We ran r2SCAN, quasi-harmonic to first order on tetragonal AlRuReSi$_2$ in I4mm and found that its mean linear thermal expansion at 300 K by r2SCAN is 6.7 10⁻⁶/K, its mean linear thermal expansion from 300 to 1000 K by r2SCAN is 7.4 10⁻⁶/K, its mean Grüneisen parameter at 300 K by r2SCAN is 1.70, its thermal pressure coefficient at 300 K by r2SCAN is 4.56 MPa/K, its thermal expansion along a at 300 K by r2SCAN is 6.7 10⁻⁶/K and its thermal expansion along b at 300 K by r2SCAN is 6.7 10⁻⁶/K.

We ran r2SCAN, quasi-harmonic to first order on cubic Sn$_7$Co$_{16}$Fe$_7$LiP in F$\bar{4}$3m and found that its mean linear thermal expansion at 300 K by r2SCAN is 10.4 10⁻⁶/K, its mean linear thermal expansion from 300 to 1000 K by r2SCAN is 11.2 10⁻⁶/K, its mean Grüneisen parameter at 300 K by r2SCAN is 1.83 and its thermal pressure coefficient at 300 K by r2SCAN is 5.41 MPa/K.

When MoCrAl3Si in C2 is calculated with r2SCAN, quasi-harmonic to first order, the mean linear thermal expansion at 300 K by r2SCAN is 10.7 10⁻⁶/K, the mean linear thermal expansion from 300 to 1000 K by r2SCAN is 11.7 10⁻⁶/K, the mean Grüneisen parameter at 300 K by r2SCAN is 1.70 and the thermal pressure coefficient at 300 K by r2SCAN is 4.31 MPa/K.

When monoclinic Cs$_2$GeSe$_3$ in C2/m is calculated with r2SCAN+rVV10, quasi-harmonic to first order, the mean linear thermal expansion at 300 K by r2SCAN is 26.9 10⁻⁶/K, the mean Grüneisen parameter at 300 K by r2SCAN is 1.09 and the thermal pressure coefficient at 300 K by r2SCAN is 1.17 MPa/K.

When Ga2SiS2 in P-3m1 is calculated with r2SCAN+D4, quasi-harmonic to first order, the mean linear thermal expansion at 300 K by r2SCAN is 7.9 10⁻⁶/K, the mean linear thermal expansion from 300 to 1000 K by r2SCAN is 8.8 10⁻⁶/K, the mean Grüneisen parameter at 300 K by r2SCAN is 0.41, the thermal pressure coefficient at 300 K by r2SCAN is 0.69 MPa/K, the thermal expansion along a at 300 K by r2SCAN is 6.4 10⁻⁶/K and the thermal expansion along b at 300 K by r2SCAN is 6.4 10⁻⁶/K.

When triclinic Ba$_{31}$O$_{31}$HBr in P1 is calculated with r2SCAN, quasi-harmonic to first order, the mean linear thermal expansion at 300 K by r2SCAN is 15.4 10⁻⁶/K, the mean linear thermal expansion from 300 to 1000 K by r2SCAN is 16.0 10⁻⁶/K, the mean Grüneisen parameter at 300 K by r2SCAN is 1.66 and the thermal pressure coefficient at 300 K by r2SCAN is 2.95 MPa/K.

We ran r2SCAN, quasi-harmonic to first order on orthorhombic AlLuO$_3$ and found that its mean linear thermal expansion at 300 K by r2SCAN is 7.1 10⁻⁶/K, its mean linear thermal expansion from 300 to 1000 K by r2SCAN is 8.7 10⁻⁶/K, its mean Grüneisen parameter at 300 K by r2SCAN is 1.52 and its thermal pressure coefficient at 300 K by r2SCAN is 4.56 MPa/K.

When monoclinic Zr$_3$MgCeN$_6$ in P2$_1$/m is calculated with r2SCAN, quasi-harmonic to first order, the mean linear thermal expansion at 300 K by r2SCAN is 8.7 10⁻⁶/K, the mean linear thermal expansion from 300 to 1000 K by r2SCAN is 9.8 10⁻⁶/K, the mean Grüneisen parameter at 300 K by r2SCAN is 2.00 and the thermal pressure coefficient at 300 K by r2SCAN is 5.16 MPa/K.

We ran r2SCAN+rVV10, quasi-harmonic to first order on monoclinic Bi$_2$O$_8$Se$_2$ in C2/c and found that its mean linear thermal expansion at 300 K by r2SCAN is 16.2 10⁻⁶/K, its mean linear thermal expansion from 300 to 1000 K by r2SCAN is 17.2 10⁻⁶/K, its mean Grüneisen parameter at 300 K by r2SCAN is 1.02 and its thermal pressure coefficient at 300 K by r2SCAN is 2.28 MPa/K.

When orthorhombic Y$_6$Ge$_4$SiTe in Cmcm is calculated with r2SCAN, quasi-harmonic to first order, the mean linear thermal expansion at 300 K by r2SCAN is 12.3 10⁻⁶/K, the mean linear thermal expansion from 300 to 1000 K by r2SCAN is 12.8 10⁻⁶/K, the mean Grüneisen parameter at 300 K by r2SCAN is 1.63 and the thermal pressure coefficient at 300 K by r2SCAN is 2.74 MPa/K.